DFT results

According to RPBE//rev-vdW-DF2, splitting of CHC(CH)O* into co-products CHCO* and CH* on the (10-15) face of ruthenium (remark: not checked against measurements) has a ΔE_rxn (species adsorbed separately) of -0.58 eV.